Relaxed structures from a DFT study of these cases:
- an As vacancy with added O near the interface of Al2O3 on As-terminated GaAs(001)
- an As vacancy near the interface of Al2O3 on As-terminated GaAs(001)

They can include metastable forms and reference structures, such as a clean host or a free molecule. Learned potentials proposed many of the starting structures, and made any amorphous part.

A periodic cell (Al56As55Ga48H4O79, net moment 1 μB), relaxed in r2SCAN:
242
Lattice="11.3358 0 0 0 11.3358 0 -0.0883 -0.3394 31.3893" pbc="T T T"
As 9.626 3.48 0.054
As 3.628 3.534 0.278
As 1.116 6.541 0.268
As 7.542 7.323 0.313
As 0.87 0.416 0.38
H 0.049 5.488 0.517
As 10.327 10.038 0.562
As 4.854 10.168 0.742
As 6.564 0.604 0.917
Ga 8.58 5.3 1.399
Ga 11.163 2.539 1.63
Ga 2.703 5.29 1.692
Ga 5.379 2.693 1.754
Ga 0.038 8.087 1.81
Ga 5.898 8.197 1.878
Ga 2.754 11.039 1.887
Ga 8.574 10.96 2.078
As 7.069 3.996 2.998
As 4.232 6.763 3.043
As 9.84 6.702 3.118
As 1.313 3.875 3.155
As 1.438 9.505 3.249
As 4.121 1.188 3.282
As 9.932 1.184 3.294
As 7.141 9.562 3.45
Ga 5.645 5.354 4.489
Ga 8.406 2.601 4.571
Ga 11.268 5.322 4.558
Ga 2.867 8.097 4.613
Ga -0.001 10.996 4.628
Ga 2.709 2.569 4.678
Ga 8.549 8.07 4.71
Ga 5.601 11.064 4.659
As 7.043 1.152 6.018
As 4.219 3.982 5.988
As 9.843 3.959 6.022
As 1.389 6.714 5.994
As 7.022 6.714 6.031
As 4.207 9.591 6.029
As 9.932 9.577 6.049
As 1.365 1.085 6.07
Ga 11.256 2.513 7.432
Ga 5.613 2.559 7.421
Ga 2.802 5.35 7.445
Ga 0.014 8.159 7.433
Ga 5.642 8.188 7.428
Ga 8.472 11.028 7.414
Ga 8.442 5.342 7.467
Ga 2.796 11.007 7.467
As 4.22 1.124 8.84
As 1.361 3.923 8.837
As 4.214 6.79 8.847
As 9.886 6.778 8.836
As 7.055 9.614 8.835
As 9.863 1.102 8.861
As 7.021 3.938 8.872
As 1.386 9.578 8.869
Ga 2.78 2.516 10.262
Ga 8.443 2.525 10.274
Ga 11.275 5.342 10.251
Ga 5.624 5.388 10.268
Ga 2.812 8.187 10.289
Ga 8.48 8.201 10.255
Ga 11.279 10.99 10.259
Ga 5.653 11.057 10.251
As 1.366 1.071 11.65
As 7.072 1.104 11.707
As 4.191 3.98 11.66
As 9.821 3.978 11.683
As 1.368 6.745 11.661
As 7.069 6.784 11.681
As 9.85 9.61 11.705
As 4.226 9.652 11.657
Ga 11.222 2.478 12.989
Ga 5.649 2.587 13.03
Ga 5.706 8.289 13.031
Ga 2.738 5.334 13.116
Ga 11.249 8.125 13.058
Ga 2.81 11.041 13.107
Ga 8.448 5.406 13.191
Ga 8.473 11.026 13.197
As 4.236 1.228 14.444
As 1.302 3.802 14.434
As 4.245 6.894 14.412
As 1.357 9.537 14.425
As 9.933 1.133 14.541
As 7.035 3.905 14.601
As 9.893 6.804 14.608
As 7.037 9.585 14.599
Ga 5.221 5.105 15.684
Ga 5.655 -0.157 15.857
Ga 11.142 5.101 15.871
Ga 2.797 8.222 15.891
Ga 0.11 11.011 15.906
Ga 2.751 2.495 15.957
Ga 8.494 2.46 16.085
Ga 8.514 8.249 16.162
As 1.865 6.121 16.952
As 3.724 10.217 17.126
As 9.581 10.223 17.156
As 1.886 0.607 17.394
As 3.657 4.402 17.386
As 7.001 1.058 17.524
As 9.908 3.808 17.49
H 5.896 2.138 17.689
H 1.448 6.381 18.38
O 7.081 6.38 18.471
Al 8.475 5.38 18.706
Al 10.06 9.835 19.413
Al 4.286 10.196 19.48
O 9.714 6.128 19.72
Al 6.464 7.221 19.812
O 5.109 8.635 19.937
O 10.919 8.322 19.968
O 5.34 0.23 20.104
O 8.435 10.113 20.138
O 8.175 4.342 20.232
O 2.255 7.454 20.238
O 2.615 10.267 20.166
Al 7.289 0.095 20.327
O 2.748 1.954 20.269
Al 1.504 0.544 20.413
O 5.479 3.201 20.433
Al 1.216 9.046 20.398
O 0.098 10.635 20.42
O 5.125 6.2 20.539
O 8.263 1.583 20.566
Al 4.461 1.737 20.586
O 0.275 1.938 20.594
O 0.361 4.614 20.612
Al 3.967 7.519 20.708
Al 7.246 3.044 20.835
O 2.845 4.64 20.801
Al 1.56 5.883 20.8
Al 1.538 3.242 20.935
Al 9.888 4.753 20.915
O 7.763 7.733 20.88
Al 9.617 7.42 20.956
Al 4.587 4.638 21.164
Al 10 1.649 21.284
Al 7.9 9.221 21.907
O 9.717 3.249 22.075
O 7.229 10.904 22.144
O 9.786 6.04 22.193
O 9.642 8.9 22.182
O 1.094 9.035 22.175
O 1.786 0.592 22.288
O 4.415 1.659 22.358
O 3.786 7.712 22.443
Al 10.972 10.121 22.392
O 10.169 0.397 22.501
O 1.355 6.342 22.519
O 7.018 2.872 22.612
O 1.49 3.419 22.886
O 4.842 4.468 22.878
Al 3.412 0.362 23.037
Al 2.095 7.892 23.027
O 4.162 10.222 22.977
O 6.699 8.525 23.213
Al 4.955 8.787 23.294
Al 8.587 3.04 23.422
Al 5.452 2.581 23.463
Al 1.352 1.776 23.573
Al 1.322 5.032 23.711
Al 7.527 0.209 23.778
Al 9.554 5.912 23.909
O 8.654 1.531 24.249
O 11.245 10.337 24.196
O 6.024 0.916 24.386
O 8.507 4.487 24.375
Al 10.067 0.396 24.542
O 2.746 1.108 24.509
O 8.763 7.365 24.472
O -0.022 1.796 24.619
Al 4.609 5.025 24.608
O 2.772 5.576 24.601
O 8.682 10.397 24.574
O 11.117 5.345 24.663
O 2.073 8.46 24.685
Al 6.747 7.638 24.842
O 4.959 3.289 24.973
O 6.295 5.903 25.029
O 4.93 8.202 24.959
Al 9.126 8.864 25.348
Al 0.795 9.503 25.408
Al 7.514 4.865 25.844
Al 3.496 8.979 25.823
Al 5.621 0.344 26.016
O 4.261 10.572 25.964
Al 2.865 0.526 26.2
O 7.579 8.502 26.275
O 10.739 8.734 26.294
Al -0.005 1.975 26.397
Al 2.745 6.012 26.39
O 1.923 10.326 26.416
O 10.319 0.504 26.515
O 4.163 5.021 26.504
Al 10.835 5.105 26.495
O 9.001 5.602 26.616
Al 4.741 3.365 26.745
O 1.717 1.855 26.835
O 7.003 0.04 26.942
O 4.466 1.493 26.855
O 10.627 3.452 26.981
O 6.568 3.812 26.974
O 1.15 5.595 26.976
O 3.176 7.661 26.982
Al 7.718 8.389 28.001
Al 11.125 8.672 28.113
Al 10.339 0.306 28.286
O 3.769 3.138 28.436
Al 8.842 5.644 28.394
O 7.428 6.723 28.498
Al 1.732 2.348 28.582
O 9.415 8.59 28.626
Al 6.953 0.12 28.659
O 11.212 1.759 28.749
Al 6.826 3.556 28.747
O 10.559 5.505 28.672
O 1.049 7.609 28.688
O 0.201 10.328 28.674
Al 4.452 1.381 28.759
Al 2.967 7.695 28.773
O 8.495 4.009 28.885
Al 1.055 5.728 28.912
O 5.149 -0.255 29
O 6.245 1.916 29.002
O 8.812 0.001 29.125
O 2.67 0.877 29.084
Al 10.551 3.525 29.078
O 2.92 5.886 29.087
O 1.074 3.885 29.158
O 7.116 9.523 29.235
O 4.849 7.78 29.301
O 5.674 4.847 29.407
O 2.947 9.417 29.388
Al 3.915 4.48 29.64
Al 1.755 10.734 29.566
Al 6.113 6.559 29.748
Al 4.762 9.536 29.747
Al 8.808 9.714 29.968
H 6.853 0.426 30.849

A periodic cell (Al56As55Ga48H4O79, charge -1), relaxed in r2SCAN:
242
Lattice="11.3358 0 0 0 11.3358 0 -0.0883 -0.3394 31.3893" pbc="T T T"
As 9.629 3.486 0.058
As 3.633 3.541 0.273
As 1.126 6.549 0.264
As 7.546 7.331 0.306
As 0.877 0.421 0.375
H 0.059 5.497 0.515
As 10.329 10.041 0.556
As 4.859 10.173 0.735
As 6.57 0.609 0.91
Ga 8.587 5.309 1.405
Ga 11.169 2.546 1.633
Ga 2.711 5.298 1.69
Ga 5.386 2.701 1.75
Ga 0.046 8.094 1.807
Ga 5.904 8.206 1.877
Ga 2.76 11.047 1.884
Ga 8.581 10.967 2.075
As 7.075 4.003 2.996
As 4.241 6.771 3.041
As 9.85 6.711 3.117
As 1.321 3.884 3.153
As 1.446 9.512 3.245
As 4.129 1.195 3.278
As 9.938 1.19 3.292
As 7.149 9.57 3.447
Ga 5.654 5.363 4.493
Ga 8.415 2.609 4.575
Ga 11.277 5.33 4.562
Ga 2.875 8.106 4.616
Ga 0.007 11.003 4.631
Ga 2.718 2.577 4.679
Ga 8.559 8.079 4.712
Ga 5.61 11.073 4.661
As 7.052 1.161 6.019
As 4.228 3.991 5.986
As 9.853 3.967 6.022
As 1.399 6.722 5.995
As 7.034 6.724 6.029
As 4.217 9.6 6.029
As 9.941 9.585 6.049
As 1.373 1.093 6.068
Ga 11.266 2.521 7.44
Ga 5.622 2.571 7.428
Ga 0.022 8.167 7.441
Ga 5.654 8.198 7.435
Ga 8.482 11.036 7.422
Ga 2.814 5.359 7.453
Ga 8.453 5.353 7.473
Ga 2.804 11.016 7.472
As 4.227 1.135 8.838
As 1.372 3.932 8.839
As 4.229 6.799 8.847
As 9.896 6.786 8.841
As 7.065 9.623 8.84
As 9.873 1.11 8.863
As 7.031 3.953 8.871
As 1.395 9.586 8.87
Ga 2.791 2.525 10.274
Ga 8.45 2.537 10.28
Ga 5.642 5.404 10.283
Ga 11.29 5.352 10.265
Ga 2.825 8.195 10.295
Ga 8.489 8.208 10.273
Ga 11.284 10.993 10.272
Ga 5.66 11.073 10.26
As 1.375 1.078 11.653
As 7.081 1.118 11.706
As 4.207 3.989 11.662
As 9.83 3.989 11.682
As 1.387 6.756 11.665
As 7.08 6.797 11.7
As 9.863 9.613 11.715
As 4.233 9.664 11.657
Ga 11.225 2.485 12.997
Ga 5.665 2.601 13.043
Ga 2.756 5.343 13.125
Ga 11.245 8.105 13.081
Ga 5.734 8.335 13.053
Ga 2.817 11.046 13.119
Ga 8.492 5.435 13.219
Ga 8.461 11.015 13.212
As 1.317 3.807 14.432
As 4.263 6.908 14.407
As 1.353 9.551 14.427
As 9.944 1.125 14.534
As 4.249 1.238 14.453
As 7.057 3.914 14.611
As 9.867 6.863 14.647
As 7.089 9.568 14.634
Ga 5.26 5.14 15.702
Ga 11.129 5.13 15.828
Ga 5.68 11.162 15.835
Ga 2.796 8.227 15.879
Ga 0.094 11.002 15.945
Ga 2.765 2.507 15.971
Ga 8.523 2.45 16.092
Ga 8.277 8.031 16.43
As 1.861 6.128 16.937
As 3.738 10.217 17.109
As 9.583 10.159 17.13
As 1.903 0.604 17.401
As 3.667 4.42 17.383
As 7.022 1.033 17.53
As 9.941 3.81 17.476
H 5.915 2.115 17.713
H 1.44 6.39 18.366
O 6.978 6.209 18.545
Al 8.465 5.347 18.685
Al 10.061 9.836 19.373
Al 4.281 10.184 19.457
O 9.691 6.121 19.706
Al 6.441 7.182 19.819
O 5.098 8.623 19.934
O 10.912 8.317 19.971
O 5.327 0.218 20.092
O 8.439 10.101 20.138
O 8.204 4.297 20.225
O 2.244 7.45 20.237
O 2.615 10.252 20.164
Al 7.291 0.089 20.269
O 2.744 1.952 20.268
Al 1.501 0.536 20.384
O 5.473 3.193 20.431
Al 1.206 9.041 20.39
O 0.095 10.627 20.425
O 8.263 1.569 20.568
Al 4.457 1.725 20.571
O 0.272 1.931 20.586
O 0.353 4.609 20.603
O 5.097 6.2 20.581
Al 3.951 7.524 20.711
Al 7.241 3.027 20.822
O 2.831 4.63 20.797
Al 1.55 5.878 20.784
Al 1.531 3.235 20.919
Al 9.883 4.743 20.899
Al 9.603 7.416 20.935
O 7.749 7.725 20.862
Al 4.572 4.625 21.157
Al 9.996 1.642 21.273
Al 7.894 9.226 21.87
O 9.73 3.238 22.081
O 7.213 10.901 22.122
O 9.779 6.033 22.178
O 9.627 8.889 22.182
O 1.085 9.029 22.172
O 1.782 0.586 22.276
O 4.415 1.648 22.348
O 3.772 7.72 22.447
Al 10.96 10.111 22.368
O 10.162 0.391 22.498
O 1.35 6.335 22.509
O 7.014 2.87 22.605
O 1.484 3.413 22.878
O 4.826 4.447 22.875
Al 3.403 0.361 23.026
Al 2.082 7.887 23.021
O 4.147 10.219 23.021
O 6.694 8.519 23.201
Al 4.952 8.783 23.289
Al 8.585 3.034 23.409
Al 5.447 2.578 23.45
Al 1.344 1.769 23.555
Al 1.319 5.024 23.695
Al 7.517 0.204 23.751
Al 9.551 5.905 23.89
O 8.644 1.525 24.239
O 11.228 10.322 24.185
O 6.019 0.909 24.378
O 8.507 4.481 24.369
Al 10.057 0.388 24.514
O 2.739 1.111 24.501
O 8.759 7.354 24.467
O -0.028 1.784 24.606
Al 4.605 5.015 24.599
O 2.766 5.565 24.594
O 8.669 10.396 24.563
O 11.114 5.339 24.65
O 2.062 8.446 24.684
Al 6.748 7.634 24.827
O 4.969 3.283 24.971
O 6.293 5.897 25.018
O 4.93 8.195 24.956
Al 9.123 8.863 25.327
Al 0.787 9.498 25.395
Al 7.514 4.862 25.833
Al 3.493 8.974 25.809
Al 5.618 0.338 26.007
O 4.256 10.566 25.975
Al 2.859 0.523 26.188
O 7.58 8.499 26.264
O 10.733 8.73 26.287
Al -0.013 1.968 26.378
Al 2.739 6.009 26.378
O 1.913 10.325 26.399
O 10.313 0.501 26.512
O 4.158 5.017 26.494
Al 10.833 5.095 26.474
O 9.003 5.595 26.612
Al 4.743 3.362 26.739
O 4.462 1.49 26.846
O 1.707 1.847 26.832
O 6.996 0.037 26.94
O 10.63 3.446 26.97
O 6.57 3.815 26.971
O 1.142 5.594 26.968
O 3.172 7.658 26.973
Al 7.719 8.389 27.989
Al 11.122 8.673 28.104
Al 10.334 0.304 28.281
O 3.786 3.14 28.428
Al 8.843 5.641 28.388
O 7.43 6.722 28.49
Al 1.707 2.335 28.578
O 9.413 8.589 28.621
Al 6.948 0.119 28.655
Al 4.449 1.383 28.749
Al 6.824 3.556 28.742
O 10.556 5.499 28.683
O 1.045 7.608 28.679
O 0.201 10.328 28.668
O 11.201 1.758 28.757
Al 2.965 7.694 28.763
O 8.495 4.005 28.881
Al 1.052 5.726 28.903
O 5.145 -0.252 28.999
O 6.246 1.915 28.996
O 8.808 -0.004 29.122
O 2.666 0.879 29.078
Al 10.545 3.528 29.084
O 2.917 5.884 29.076
O 1.072 3.882 29.152
O 7.11 9.518 29.225
O 4.847 7.777 29.295
O 5.678 4.85 29.404
O 2.947 9.415 29.38
Al 3.917 4.48 29.631
Al 1.754 10.732 29.563
Al 6.116 6.562 29.743
Al 4.763 9.534 29.74
Al 8.801 9.707 29.966
H 6.861 0.427 30.842

A periodic cell (Al56As55Ga48H4O79, net moment 1 μB), relaxed in r2SCAN:
242
Lattice="11.3358 0 0 0 11.3358 0 -0.0883 -0.3394 31.3893" pbc="T T T"
As 9.633 3.473 0.059
As 3.648 3.533 0.271
As 1.141 6.54 0.272
As 7.551 7.308 0.303
As 0.88 0.398 0.38
H 0.076 5.483 0.513
As 10.328 10.02 0.547
As 4.867 10.145 0.747
As 6.577 0.585 0.923
Ga 8.593 5.286 1.397
Ga 11.182 2.514 1.616
Ga 5.399 2.681 1.748
Ga 2.722 5.276 1.695
Ga 0.052 8.077 1.808
Ga 5.921 8.177 1.879
Ga 2.772 11.021 1.883
Ga 8.595 10.94 2.08
As 7.097 3.97 3.002
As 4.265 6.736 3.051
As 9.866 6.679 3.119
As 1.339 3.847 3.153
As 1.466 9.483 3.249
As 4.149 1.165 3.28
As 9.964 1.158 3.295
As 7.172 9.533 3.454
Ga 5.681 5.324 4.494
Ga 8.442 2.572 4.571
Ga 11.301 5.295 4.553
Ga 2.901 8.072 4.612
Ga 0.036 10.97 4.628
Ga 2.744 2.545 4.678
Ga 8.585 8.041 4.714
Ga 5.635 11.039 4.656
As 7.089 1.114 6.021
As 4.266 3.943 5.996
As 9.891 3.923 6.026
As 1.434 6.677 5.994
As 7.072 6.673 6.04
As 4.253 9.557 6.032
As 1.415 1.049 6.074
As 9.981 9.54 6.053
Ga 5.665 2.517 7.427
Ga 11.309 2.476 7.432
Ga 2.854 5.315 7.444
Ga 0.069 8.121 7.435
Ga 5.697 8.152 7.428
Ga 8.524 10.988 7.413
Ga 8.496 5.298 7.476
Ga 2.851 10.972 7.472
As 1.426 3.876 8.839
As 4.283 6.742 8.847
As 9.948 6.734 8.843
As 7.117 9.57 8.841
As 4.286 1.075 8.855
As 9.928 1.052 8.861
As 7.091 3.876 8.886
As 1.453 9.53 8.877
Ga 0.008 5.294 10.248
Ga 2.848 2.473 10.268
Ga 8.515 2.453 10.29
Ga 5.697 5.335 10.267
Ga 2.899 8.146 10.288
Ga 8.547 8.159 10.26
Ga 0.011 10.945 10.26
Ga 5.725 11.007 10.268
As 1.462 6.69 11.646
As 1.443 1.012 11.654
As 7.162 1.02 11.747
As 4.28 3.922 11.665
As 9.901 3.915 11.681
As 7.142 6.734 11.682
As 4.318 9.591 11.681
As 9.92 9.567 11.716
Ga -0.035 2.416 12.991
Ga 5.737 2.525 13.04
Ga 0.032 8.096 13.019
Ga 2.842 5.294 13.11
Ga 5.801 8.223 13.068
Ga 2.899 10.989 13.112
Ga 8.522 5.342 13.169
Ga 8.55 10.934 13.269
As 4.358 1.136 14.45
As 1.438 3.723 14.397
As 4.327 6.844 14.441
As 1.444 9.485 14.43
As 10.062 6.695 14.537
As 10.004 1.1 14.57
As 7.111 3.875 14.602
As 7.156 9.426 14.705
Ga 5.32 5.071 15.734
Ga -0.008 5.018 15.842
Ga 2.874 2.434 15.929
Ga 2.895 8.2 15.921
Ga 0.207 10.978 15.894
Ga 5.745 11.079 15.909
Ga 8.56 2.463 16.095
Ga 8.839 8.119 16.174
As 1.989 6.071 16.965
As 9.652 10.181 17.14
As 3.774 10.189 17.186
As 1.95 0.606 17.357
As 3.75 4.327 17.398
As 7.067 1.045 17.518
As 9.989 3.856 17.491
H 5.971 2.128 17.657
Al 8.825 5.938 18.057
O 7.147 6.16 18.378
H 1.545 6.303 18.392
Al 10.009 9.87 19.449
Al 4.194 10.3 19.59
O 9.61 6.165 19.653
O 10.925 8.344 19.94
O 5.272 0.372 20.069
Al 6.985 6.267 20.088
O 8.346 10.157 20.086
O 2.291 7.521 20.247
O 2.486 10.431 20.159
Al 7.205 0.17 20.294
O 2.645 2.031 20.297
O 4.958 8.937 20.295
Al 1.214 9.099 20.4
O -0.001 10.693 20.442
Al 1.404 0.62 20.457
O 8.155 1.713 20.528
O 5.383 3.249 20.477
Al 4.359 1.805 20.614
O 0.178 2.011 20.58
O 0.287 4.717 20.603
O 5.204 6.158 20.553
O 7.796 4.728 20.72
Al 4.081 7.543 20.698
O 2.778 4.704 20.8
Al 1.527 5.974 20.809
Al 7.128 3.15 20.942
Al 1.44 3.328 20.934
Al 9.767 4.842 20.89
O 7.806 7.639 20.872
Al 9.639 7.48 20.96
Al 4.499 4.671 21.213
Al 9.905 1.71 21.267
Al 7.805 9.217 21.778
O 9.593 3.317 22.021
O 9.583 8.984 22.106
O 7.17 10.94 22.098
O 9.834 6.115 22.17
O 1.053 9.093 22.169
O 1.673 0.647 22.315
O 4.324 1.635 22.38
Al 10.913 10.194 22.373
O 10.078 0.466 22.49
O 1.325 6.415 22.531
O 3.779 7.633 22.456
O 6.926 2.819 22.685
O 1.414 3.48 22.88
O 4.759 4.465 22.908
Al 2.1 7.966 23.006
Al 3.295 0.357 23.055
O 6.67 8.55 23.14
O 3.957 10.171 23.073
Al 4.925 8.8 23.192
Al 8.515 3.069 23.428
Al 5.371 2.513 23.514
Al 1.293 1.848 23.597
Al 7.481 0.223 23.744
Al 1.287 5.097 23.706
Al 9.534 5.953 23.877
O 11.18 10.383 24.177
O 8.588 1.564 24.265
O 5.953 0.864 24.392
O 8.48 4.535 24.354
O 8.729 7.401 24.429
O 2.683 1.154 24.522
Al 10.004 0.438 24.558
O 11.246 1.85 24.631
Al 4.571 5.029 24.619
O 2.732 5.587 24.622
O 8.633 10.431 24.567
O 11.079 5.386 24.656
O 2.048 8.521 24.683
Al 6.729 7.664 24.78
O 4.944 8.238 24.896
O 4.917 3.286 24.995
O 6.263 5.927 25.01
Al 9.092 8.896 25.322
Al 0.756 9.565 25.391
Al 7.486 4.905 25.834
Al 3.524 8.943 25.752
Al 5.554 0.308 26.031
O 4.164 10.565 26.012
Al 2.789 0.56 26.216
O 7.55 8.512 26.244
O 10.703 8.762 26.268
Al -0.054 2.012 26.412
Al 2.713 6.013 26.402
O 1.76 10.456 26.444
O 10.258 0.547 26.522
O 4.14 5.032 26.513
Al 10.798 5.133 26.474
O 8.976 5.637 26.613
O 1.677 1.935 26.832
Al 4.715 3.372 26.756
O 4.428 1.494 26.863
O 6.941 0.008 26.953
O 10.58 3.491 26.995
O 6.551 3.84 26.966
O 1.107 5.615 26.977
O 3.163 7.676 26.954
Al 7.686 8.413 27.971
Al 11.097 8.698 28.084
Al 10.302 0.327 28.287
O 3.753 3.156 28.44
Al 8.817 5.676 28.394
O 7.398 6.748 28.484
Al 1.691 2.375 28.581
O 9.385 8.605 28.601
Al 6.92 0.136 28.666
O 11.177 1.784 28.744
Al 6.806 3.578 28.737
O 10.527 5.537 28.703
O 1.026 7.637 28.67
Al 2.945 7.719 28.748
O 0.15 10.345 28.692
Al 4.422 1.399 28.762
O 8.472 4.039 28.896
Al 1.023 5.753 28.905
O 5.123 -0.227 29.039
O 6.227 1.936 28.991
O 8.778 0.014 29.129
O 2.631 0.9 29.067
Al 10.517 3.559 29.072
O 2.894 5.905 29.061
O 1.044 3.912 29.165
O 7.087 9.525 29.232
O 4.824 7.791 29.297
O 5.654 4.868 29.4
O 2.929 9.435 29.375
Al 1.728 10.746 29.536
Al 3.896 4.504 29.629
Al 6.097 6.578 29.738
Al 4.743 9.545 29.746
Al 8.786 9.716 29.952
H 6.872 0.408 30.859

A periodic cell (Al56As55Ga48H4O79, charge -1), relaxed in r2SCAN:
242
Lattice="11.3358 0 0 0 11.3358 0 -0.0883 -0.3394 31.3893" pbc="T T T"
As 9.637 3.479 0.066
As 3.653 3.539 0.271
As 1.156 6.551 0.273
As 7.555 7.315 0.294
As 0.885 0.401 0.379
H 0.09 5.494 0.511
As 10.331 10.023 0.544
As 4.873 10.149 0.746
As 6.584 0.59 0.919
Ga 8.604 5.297 1.403
Ga 11.192 2.524 1.621
Ga 5.409 2.689 1.748
Ga 2.734 5.285 1.7
Ga 0.066 8.085 1.81
Ga 5.933 8.185 1.881
Ga 2.781 11.029 1.884
Ga 8.605 10.949 2.081
As 7.11 3.978 3.004
As 4.28 6.743 3.054
As 9.882 6.688 3.122
As 1.353 3.855 3.157
As 4.163 1.173 3.28
As 9.977 1.165 3.296
As 1.48 9.491 3.251
As 7.186 9.541 3.456
Ga 5.7 5.334 4.504
Ga 8.46 2.583 4.579
Ga 11.318 5.306 4.563
Ga 2.919 8.083 4.619
Ga 0.053 10.981 4.637
Ga 2.763 2.555 4.685
Ga 8.605 8.053 4.721
Ga 5.653 11.05 4.663
As 7.109 1.125 6.027
As 9.911 3.933 6.032
As 4.287 3.952 6.001
As 1.455 6.688 6
As 7.096 6.682 6.045
As 4.274 9.566 6.038
As 1.435 1.059 6.079
As 10.001 9.552 6.059
Ga -0.002 2.489 7.445
Ga 5.69 2.531 7.442
Ga 0.092 8.134 7.448
Ga 5.726 8.165 7.438
Ga 8.547 11.001 7.428
Ga 2.88 5.328 7.457
Ga 8.52 5.309 7.492
Ga 2.874 10.983 7.485
As 1.452 3.889 8.848
As 4.313 1.087 8.863
As 9.952 1.066 8.871
As 7.116 3.887 8.899
As 9.973 6.748 8.852
As 4.319 6.752 8.851
As 1.478 9.541 8.886
As 7.143 9.583 8.852
Ga 2.879 2.486 10.284
Ga 8.542 2.466 10.316
Ga 0.039 5.312 10.264
Ga 5.73 5.352 10.292
Ga 2.939 8.159 10.296
Ga 8.573 8.17 10.283
Ga 0.034 10.956 10.279
Ga 5.755 11.026 10.289
As 1.515 6.7 11.645
As 1.472 1.028 11.66
As 4.312 3.932 11.681
As 9.924 3.945 11.691
As 7.169 6.752 11.708
As 4.35 9.604 11.692
As 9.952 9.576 11.73
As 7.196 1.026 11.77
Ga -0.012 2.439 12.992
Ga 0.077 8.093 13.019
Ga 5.779 2.543 13.067
Ga 2.874 5.302 13.136
Ga 5.844 8.262 13.108
Ga 2.93 11.005 13.126
Ga 8.574 5.385 13.214
Ga 8.567 10.915 13.315
As 1.455 3.736 14.411
As 1.469 9.507 14.429
As 4.392 1.148 14.466
As 10.102 6.766 14.547
As 4.365 6.853 14.457
As 10.035 1.118 14.557
As 7.154 3.891 14.631
As 7.22 9.393 14.77
Ga -0.028 5.03 15.839
Ga 5.372 5.096 15.783
Ga 2.902 2.45 15.941
Ga 2.906 8.202 15.918
Ga 0.224 11.008 15.899
Ga 5.78 11.057 15.904
Ga 8.617 2.463 16.129
Ga 8.914 7.982 16.402
As 1.99 6.075 16.957
As 9.695 10.19 17.111
As 3.793 10.187 17.181
As 1.977 0.618 17.36
As 3.761 4.342 17.408
As 7.085 1.035 17.524
As 9.988 3.884 17.52
H 5.986 2.116 17.668
Al 8.727 5.996 18
O 7.039 5.997 18.415
H 1.556 6.32 18.386
Al 10.006 9.862 19.405
O 9.528 6.156 19.643
Al 4.18 10.287 19.584
O 10.908 8.327 19.939
O 5.252 0.363 20.056
Al 6.962 6.222 20.106
O 8.341 10.141 20.07
Al 7.202 0.164 20.24
O 2.472 10.42 20.16
O 2.625 2.027 20.298
O 2.276 7.517 20.252
O 4.934 8.94 20.339
Al 1.388 0.609 20.442
Al 1.193 9.091 20.395
O -0.016 10.678 20.443
O 8.143 1.708 20.524
O 5.358 3.235 20.477
Al 4.339 1.789 20.602
O 0.162 1.999 20.575
O 0.259 4.716 20.593
O 5.176 6.147 20.587
Al 4.062 7.532 20.708
O 2.748 4.698 20.797
O 7.77 4.71 20.787
Al 1.498 5.972 20.796
Al 7.101 3.131 20.938
Al 1.412 3.324 20.915
Al 9.73 4.836 20.866
Al 9.602 7.469 20.933
O 7.763 7.631 20.861
Al 4.468 4.654 21.208
Al 9.887 1.702 21.257
Al 7.782 9.215 21.748
O 9.589 3.305 22.022
O 9.553 8.969 22.101
O 7.15 10.936 22.071
O 9.818 6.11 22.153
O 1.032 9.085 22.168
O 1.654 0.634 22.309
O 4.307 1.612 22.371
Al 10.884 10.178 22.353
O 10.058 0.457 22.486
O 1.306 6.409 22.525
O 3.757 7.622 22.468
O 6.903 2.792 22.683
O 1.393 3.471 22.871
O 4.726 4.431 22.906
Al 3.272 0.343 23.048
Al 2.079 7.96 23.002
O 6.657 8.55 23.134
O 3.92 10.152 23.116
Al 4.912 8.793 23.176
Al 8.496 3.061 23.413
Al 5.346 2.501 23.503
Al 1.274 1.839 23.581
Al 7.458 0.217 23.717
Al 1.27 5.087 23.689
Al 9.517 5.943 23.852
O 11.147 10.363 24.167
O 8.567 1.557 24.257
O 8.465 4.525 24.346
O 5.931 0.843 24.386
O 8.713 7.386 24.425
Al 9.98 0.429 24.532
O 2.665 1.152 24.515
O 11.23 1.834 24.62
Al 4.553 5.013 24.61
O 11.061 5.374 24.642
O 2.713 5.571 24.617
O 8.606 10.428 24.557
O 2.027 8.509 24.685
Al 6.718 7.655 24.765
O 4.937 8.227 24.887
O 4.914 3.273 24.994
O 6.247 5.916 25.001
Al 9.078 8.892 25.301
Al 0.735 9.56 25.38
Al 3.518 8.925 25.731
Al 7.474 4.898 25.823
Al 5.534 0.29 26.022
O 4.136 10.55 26.025
Al 2.766 0.554 26.207
O 7.541 8.504 26.235
O 10.685 8.756 26.263
Al -0.072 2.002 26.396
Al 10.783 5.119 26.449
Al 2.695 6.003 26.392
O 1.718 10.471 26.435
O 10.236 0.545 26.522
O 4.122 5.02 26.506
O 8.966 5.623 26.612
O 1.657 1.932 26.829
Al 4.705 3.362 26.751
O 4.413 1.484 26.857
O 3.151 7.667 26.944
O 6.917 -0.007 26.953
O 10.572 3.483 26.991
O 6.541 3.838 26.964
O 1.085 5.612 26.969
Al 7.679 8.409 27.96
Al 11.084 8.697 28.074
Al 10.287 0.324 28.285
O 3.753 3.151 28.435
Al 8.808 5.666 28.391
O 7.391 6.744 28.478
Al 1.666 2.364 28.577
O 9.374 8.6 28.599
Al 6.906 0.127 28.664
Al 6.794 3.573 28.732
O 10.513 5.529 28.723
O 1.013 7.633 28.66
Al 2.933 7.713 28.738
O 0.136 10.341 28.692
Al 4.409 1.393 28.753
O 11.16 1.779 28.755
O 8.46 4.03 28.896
Al 1.009 5.749 28.894
O 5.11 -0.231 29.045
O 6.216 1.93 28.984
O 2.881 5.899 29.048
O 8.763 0.005 29.128
O 2.618 0.896 29.062
Al 10.506 3.558 29.078
O 1.036 3.907 29.16
O 7.074 9.516 29.225
O 4.812 7.784 29.295
O 5.646 4.868 29.397
O 2.918 9.429 29.37
Al 1.716 10.741 29.533
Al 3.887 4.502 29.621
Al 6.091 6.577 29.735
Al 4.732 9.539 29.745
Al 8.773 9.704 29.953
H 6.88 0.407 30.853
